Simulation summary

Calculations on a Hf atom (bonded to 6 O at 2.08 to 2.38 Å; 3.9 Å from the defect's centre; 2.8 Å into the monoclinic HfO2(010) from the electrode's outer plane) at H on O's site (1.8 Å into the monoclinic HfO2(010) from the electrode's outer plane) in a stack of monoclinic HfO2(010) between Mo(110) electrodes with PBEsol ΔSCF on r2SCAN geometries (remark: atoms' shifts narrowly missed their lab check; one small model of the interface; atoms move off their sites; without the defect, a final state screened by an electron from the metal, up to 1 eV under the poorly screened one; a final state screened by an electron from the metal, up to 1 eV under the poorly screened one; the frozen core made Hf's shifts 21% too large in test molecules) yield a Hf 4f core-level shift relative to the same atom in the defect-free structure of -0.36 eV, an initial-state Hf 4f binding energy shift relative to the same atom in the defect-free structure of -0.15 eV and a final-state contribution to the Hf 4f core-level shift relative to the same atom without the defect of -0.21 eV.
With PBEsol ΔSCF on HSE06 geometries, we obtain for a Hf atom (bonded to 6 O at 1.98 to 2.28 Å; 3.4 Å from the defect's centre; 3.6 Å into the amorphous HfO2 from the SiO2/HfO2 interface nearest the channel's lower face) at an O vacancy (charge +2; 4.8 Å into the amorphous HfO2 from the SiO2/HfO2 interface nearest the channel's upper face) in a stack of HfO2 on SiO2/Si(110) (remark: atoms' shifts narrowly missed their lab check; one small model of the interface; includes a wider rearrangement of the stack; without the defect, a final state kept from drawing electrons into an empty level; a final state kept from drawing electrons into an empty level; the frozen core made Hf's shifts 21% too large in test molecules) a Hf 4f core-level shift relative to the same atom in the defect-free structure of 0.63 eV, an initial-state Hf 4f binding energy shift relative to the same atom in the defect-free structure of 0.71 eV and a final-state contribution to the Hf 4f core-level shift relative to the same atom without the defect of -0.08 eV.
With r2SCAN ΔSCF on HSE06 geometries, we obtain for a Hf atom (bonded to 1 H at 2.02 Å and 7 O at 2.07 to 2.29 Å; bonded to the added H; 3.7 Å into the orthorhombic Hf0.5Zr0.5O2 from the interface) at interstitial H (charge -1; 4.2 Å into the orthorhombic Hf0.5Zr0.5O2 from the interface) in a stack of orthorhombic Hf0.5Zr0.5O2(100) on amorphous SiO2 (remark: atoms' shifts narrowly missed their lab check; one small model of the interface; the alloy is an ordered stand-in; the frozen core made Hf's shifts 21% too large in test molecules) a Hf 4f CLS referenced to the mean line inside the orthorhombic Hf0.5Zr0.5O2 without the defect of -0.30 eV.
Calculations on the Hf-vacancy pair (HfY–VO) in bixbyite Y2O3 (charge +1, on the Y site with 6 O at 2.25 to 2.33 Å, atom: Hf with 5 O at 2.07 to 2.19 Å, part of the defect) with r2SCAN ΔSCF (remark: such values missed their lab check, which had only other elements; the frozen core may make Hf's shifts 10 to 20% too large) yield a Hf 4f XPS chemical shift vs. Hf on the Y site (q = +1) of -0.73 eV, an initial-state contribution to the Hf 4f core-level shift relative to substitutional Hf on the Y site in charge state +1 of -0.17 eV and a final-state contribution to the Hf 4f core-level shift relative to Hf on the Y site in charge state +1 of -0.56 eV.